Simulation summary

At the PBEsol level, Na₂PH (space group No. 107) shows a bulk elastic modulus of 22 GPa.
According to GW (G0W0@HSE06), Cs₂KI₃ (space group No. 164) has a calculated E_gap of 6.3 eV.
At the WC level, Hf₂TiZr₆Ag₃ (space group No. 65) (remark: doubtful: it includes the strain energy of another functional's geometry) shows a mixing energy relative to HfZr₂Ag and TiZr₂Ag in the P4/mmm structure of 4.912 meV per atom.
At the r2SCAN level, CuSi (space group No. 221) shows a N(E) within ~0.2 eV of EF of 0.376 states/eV per atom and an average band velocity magnitude at EF of 12.23 10⁵ m/s.